Calculated properties

1. AlMoNb2 (P4_2/mmc): PET-OMAD-S (machine-learned potential) ΔHf -0.2 eV per atom
2. TiHf2SeS5 (P1): r2SCAN+D3(BJ) ΔHf -1.7 eV per atom
3. Ga3ZnTa2 (R-3m): DFT (PBEsol) ΔHf -0.1 eV per atom
4. PbSrBr2Cl2 (P-4m2): DFT (PBEsol) ΔHf -1.7 eV per atom
5. Cu3Ni2Pt (P-6m2): RPA@r2SCAN ΔHf 0.0 eV per atom
6. HfIrSn (F-43m): vdW-DF3-opt1 ΔHf -0.7 eV per atom
7. ordered AlAs0.25Sb0.75 (Pmm2): DFT (r2SCAN) ΔHf -0.3 eV per atom
8. Al2CaSe4 (I422): rVV10 (remark: doubtful: it includes the strain energy of another functional's geometry) ΔHf -1.2 eV per atom
9. Ge2SnS4 (C2/m): hybrid DFT (HSE06) (remark: doubtful: it relaxed to a cell whose proportions differ from the given one's by over 8%) ΔHf -0.2 eV per atom
10. PdAg (Pmma): PET-OMAD-S (machine-learned potential) ΔHf 0.0 eV per atom
11. ZrTi2C (P6_3/mmc): OFR2 ΔHf -0.5 eV per atom
12. BeC2 (P4_2/mnm): rev-vdW-DF2 ΔHf 0.7 eV per atom
13. Co2Al2PbSi (Imma): DFT (LDA) (remark: doubtful: it includes the strain energy of another functional's geometry) ΔHf -0.2 eV per atom
14. Rb2Cd2H4ClF (I4/mmm): DFT (r2SCAN) ΔHf -0.8 eV per atom
15. GaAlCo3Sr (P6_3/mmc): vdW-DF-cx (remark: doubtful: it includes the strain energy of another functional's geometry) ΔHf -0.1 eV per atom
16. Al4PAs2Sb (R3m): SOGGA ΔHf -0.3 eV per atom
17. TiVSiGe3 (C2): DFT (r2SCAN) ΔHf -0.3 eV per atom
18. InNaRb2Cl4 (P2/m): vdW-DF2 ΔHf -1.9 eV per atom
19. ZrHf3CN3 (Pm-3m): DFT (PBEsol) ΔHf -1.8 eV per atom
20. YLaCa4Se6 (C2/m): DFT (r2SCAN) ΔHf -2.2 eV per atom
21. ZrCu2Ga (Fm-3m): rev-vdW-DF2 ΔHf -0.3 eV per atom
22. Ir3Ga2Al (P4/mmm): hybrid DFT (HSE06) ΔHf -0.8 eV per atom
23. MnPdLaGe2 (I-4m2): DFT (r2SCAN) ΔHf -0.8 eV per atom
24. ordered Mg0.2Cd0.8S (R3m): optB88-vdW (remark: doubtful: it includes the strain energy of another functional's geometry) ΔHf -0.9 eV per atom